Calculated properties

Q: What does anisotropic Eliashberg theory in PBEsol give for YRhSi2 in Cmcm?
A: The critical temperature within the anisotropic Migdal–Eliashberg formalism is 3.5 K.

Q: What does anisotropic Eliashberg theory in PBEsol give for KSrPd2H4 in P4/mmm?
A: The critical temperature within the anisotropic Migdal–Eliashberg formalism is 0.0 K.